r2SCAN with HSE06 band edges predicts that Si(111) covered by Na has a Schottky barrier height for electrons of 0.752 eV and a Schottky barrier height for holes of 0.367 eV. Measurements on Na on Si find a Schottky barrier for electrons of 0.43 eV (300 K, n-type).
r2SCAN+rVV10 with HSE06 band edges gives Pnma YAlO3(001) on P2/c GdTaO4(001) (remark: 4f levels left out) a valence band lineup (YAlO3 measured from GdTaO4) of -0.0752 eV and a conduction band lineup (YAlO3 measured from GdTaO4) of 1.68 eV.
r2SCAN+rVV10 predicts that Fm-3m KF(100) on top of Pna21 MgSiN2(100) has a work of interfacial separation of 0.825 J/m², a shortest distance across the interface of 1.70 angstrom and an interface dipole potential step ΔV of -1.95 eV.
r2SCAN+rVV10 predicts that I41/amd Mo2N(100) on F-43m ZnS(110) has a shortest distance across the interface of 2.35 angstrom and an interface dipole potential step ΔV of -0.530 eV.
r2SCAN+rVV10 with HSE06 band edges gives the Fm-3m ZrC(100)/Fm-3m BaSe(100) interface, lattice match 2 (remark: this method failed a lab check: a barrier's change between two metals on one substrate) a Schottky barrier height for electrons of 1.37 eV and a Schottky barrier height for holes of 1.30 eV.
r2SCAN+rVV10 gives P63/mcm Zr5Al3C(10-11) on R-3 Pd20Te7(11-20) a work of interfacial separation of 3.63 J/m², a shortest distance across the interface of 2.09 angstrom and a CPD of -1.12 eV.
r2SCAN+rVV10 gives R3m InGaZnO4(11-20) on top of Fm-3m PbSe(111) a work of interfacial separation of 0.547 J/m², a shortest distance across the interface of 2.31 angstrom and an interface dipole potential step ΔV of 0.647 eV.
r2SCAN+rVV10 gives P4/nmm BaHBr(001) on top of I4/mmm Ca4As2O(001) a work of interfacial separation of 0.692 J/m², a shortest distance across the interface of 2.80 angstrom and an interface dipole potential step ΔV of 0.571 eV.